Simulation summary

| compound | symmetry | system | theory | remark | threshold defect concentration (lowering the lattice thermal conductivity at 300 K by 10%) [cm⁻³] | threshold defect concentration (lowering the lattice thermal conductivity at 300 K by 50%) [cm⁻³] |
|---|---|---|---|---|---|---|
| C | Fd-3m | Sc on C's site, charge -1, no free-carrier scattering | PBEsol (partly with r2SCAN force constants) + T-matrix and Boltzmann transport | the same calculation in r2SCAN missed its lab check on dopants that give free carriers; may not be converged in the phonon mesh; from a small supercell, whose images affect the defect strongly | 1.5e+18 | 1.8e+19 |